Calculated properties

compound  space group  method  c11 [GPa]  c12 [GPa]  c13 [GPa]  c33 [GPa]  c44 [GPa]
LuAlSn intermetallic  P-6m2, #187  PET-OMat-S (machine-learned potential)  82.00  83.47  48.32  104.8  35.38
PbHg2MgTe4 (lead mercury magnesium telluride)  I-4, #82  MACE-MPA-0 (machine-learned potential)  38.46  30.52  30.51  39.18  -2.06
InCuOS  R-3m, #166  MACE-MPA-0 (machine-learned potential)  131.5  99.11  67.01  142.4  20.58
In2AlN2Sb  P3m1, #156  PET-OMat-S (machine-learned potential)  102.3  50.43  20.47  33.10  -15.24